Simulation summary

According to r2SCAN meta-GGA, a Tl-on-Al substitution (Tl_{Al}) in Ca₂Ni₃AlSi₄ (No. 115) (1 in 4) has a lattice constant a of 3.975 Å, a cell length c of 10.01 Å, a doped-site bond distance d_avg, averaged over the 8 nearest neighbours of 2.755 Å and a ΔV/V (per-atom volumes) of 1.543 %.